Simulation summary

formula, space group, system, method, remark, highest optical phonon frequency at Γ [cm^-1]
PbCdSe2, R-3m, -, DFT-PBE, without LO-TO splitting, 145
Ni7Au, Fm-3m, -, MACE-MPA-0 (machine-learned potential), without LO-TO splitting, 278
HfNbSiGe, Pmmm, -, PET-OMat-S (machine-learned potential), without LO-TO splitting, 333
La2PbSnO6, R-3, -, MACE-MPA-0 (machine-learned potential), without LO-TO splitting, 548
Sc3Ga2Al3N8, Pm, -, MACE-MPA-0 (machine-learned potential), without LO-TO splitting, 712
Cr3SnO8, Pmmm, -, PET-OMat-S (machine-learned potential), without LO-TO splitting, 774
Mn3Co6Ga2Ge, P-3m1, -, MACE-MPA-0 (machine-learned potential), without LO-TO splitting, 250
MgZnO2, P3m1, +2% biaxial strain in the (0001) plane, PBEsol+D3, doubtful: it relaxed to a cell whose proportions differ from the given one's by over 8%; without LO-TO splitting, 633